Simulation summary

Within G₀W₀@r2SCAN, with spin-orbit coupling where it matters, at 300 K, BaTa$_{2}$O$_{6}$ (Fm$\bar{3}$m) is found to have a conduction-band density of states mass from G₀W₀ of 0.70 m_e.
Within G₀W₀@r2SCAN, with spin-orbit coupling where it matters, at 300 K, RuW$_{2}$Te$_{4}$ (P$\bar{1}$) (start: r²SCAN, carriers: electrons) is found to have a conduction-band density of states mass from G₀W₀ of 1.47 m_e.
Within G₀W₀@r2SCAN, with spin-orbit coupling where it matters, at 300 K, TlBa$_{2}$NbO$_{6}$ (R$\bar{3}$) is found to have a conduction-band density of states mass from G₀W₀ of 0.70 m_e.
CdGeS (Imm2) (start: r²SCAN, carriers: electrons) was studied in G₀W₀@r2SCAN, with spin-orbit coupling where it matters, at 300 K, where its conduction-band density of states mass from G₀W₀ equals 0.10 m_e.
Cs$_{2}$Pd$_{3}$PtSe$_{6}$ (R$\bar{3}$m) (start: r²SCAN, carriers: electrons) was studied in G₀W₀@r2SCAN, with spin-orbit coupling where it matters, at 300 K, where its conduction-band density of states mass from G₀W₀ equals 2.22 m_e.
Within G₀W₀@r2SCAN, with spin-orbit coupling where it matters, at 300 K, cinnabar HgTe (P3121) (start: r²SCAN, carriers: electrons) is found to have a conduction-band density of states mass from G₀W₀ of 0.30 m_e.